DFT results

We ran r2SCAN+rVV10 on an In (101) coating on cubic perovskite-type KTaO$_3$ (110) and found that its film–substrate separation is 2.41 angstrom.

We ran r2SCAN+rVV10 on a Fe (110) coating on Al$_2$O$_3$ (100) (β-gallia type) and found that its film–substrate separation is 2.31 angstrom.